optPBE-vdW run on Co7NiGe4 (space group C2/m) finished: volume = 11.7 Å3/atom